Simulation summary

With PET-OMat-S (machine-learned potential), we obtain for the (10-10) surface of IrCo2Pt (R-3m, No. 166) (d_slab = 7.6 Å) a specific surface energy of 2.29 J m-2.